DFT results

At the DFT (r2SCAN) level, a Ga atom (bonded to 4 O; 3.80 Å from the defect) at interstitial H (charge +1; as a hydroxyl; nearest metals Ga at 2.5 Å, Ga at 2.7 Å, Ga at 2.7 Å, In at 2.7 Å and Ga at 3.3 Å) in amorphous In-Ga oxide (In:Ga = 1:2) (remark: not checked against measurements; a learned potential made the glass; without the cell's charged background, about 0.2 eV higher per unit of positive charge; with the core hole its sign may differ) shows an initial-state contribution to the Ga 1s binding energy shift from the average over Ga atoms in the defect-free film of 0.21 eV and a Ga 1s binding energy shift without final-state effects, relative to the same atom in the absence of the defect of 0.06 eV.